DFT results

Crystal; Symmetry; Functional; Remark; Volume [Å³/atom]
Ca2PdAu; Fm-3m; r2SCAN+SOC; -; 22.4
AuSn4Sb2; C2/m; PET-OMAD-S (machine-learned potential); -; 27.9
SiTe; Cmc21; LDA; doubtful: it relaxed to a cell whose proportions differ from the given one's by over 8%; 26.4
LaRuIrAsP; C2221; rVV10+SOC; -; 19.3